ZrMoN2 (space group P-6m2), at 2.5 GPa
functional: DFT (PBEsol)
mean density of states in a window of roughly ±0.2 eV centred on E<sub>F</sub>: 0.531 states/eV per atom
average Fermi velocity: 2.679 10⁵ m/s

PtSi (space group P6<sub>3</sub>/mmc, no. 194)
functional: revPBE
mean density of states in a window of roughly ±0.2 eV centred on E<sub>F</sub>: 0.360 states/eV per atom
average Fermi velocity: 8.959 10⁵ m/s